Calculated properties

Ni4 Sb1 [I4/m, No. 87] by r2SCAN → bulk modulus 196 GPa